## reaction vtms* → Si(CH3)2(CHCH2)* + CH3* on Al/Cu-terminated η2-CuAl(001) (axes b < c < a), vtms: vinyltrimethylsilane, SiC5H12
harmonic transition-state theory on r2SCAN+rVV10//rev-vdW-DF2 results
remark: the same calculation in rev-vdW-DF2 missed its lab check on barriers
200 °C forward rate constant, log10(k/s⁻¹): -4.5
300 °C forward rate constant, log10(k/s⁻¹): -1.5
400 °C forward rate constant, log10(k/s⁻¹): 0.6
log10 of the reverse reaction rate per site in s⁻¹ at unit coverages and 300 °C: -2.4
log10 of the reactive uptake coefficient per gas-surface collision at T = 300 °C: -5.2

## structurally amorphous Ru50Zr50, melted and then quenched
LDA on PBEsol geometries results
remark: a learned potential made the glass
D(EF): 0.81 states/(eV atom)